Computed values

ordered In1.5Ga3.5Sn in P2/m
functional: r2SCAN
NN Ga–Ga separation: 2.58 angstrom
closest In–Ga contact distance: 2.80 angstrom
closest Ga–Sn contact distance: 2.83 angstrom

AgCsF6Ge in P312
functional: r2SCAN
in-plane (ab) hole effective mass: 32 mₑ

intermetallic La3Ru2 in R-3c
functional: r2SCAN
density of states at the Fermi energy: 0.44 per eV per atom

lanthanum indium selenide (La6InSe5) in C2/m
functional: r2SCAN+rVV10
ω_p: 3.20 eV
Fermi-surface rms average of v_F: 4.97 ×10⁵ m/s
resistivity–mean free path product (ρλ): 24.7 ×10⁻¹⁶ Ω m²
ħω_p,min: 3.02 eV
largest principal plasma frequency: 3.35 eV
ρλ along the most favorable axis: 23.0 ×10⁻¹⁶ Ω m²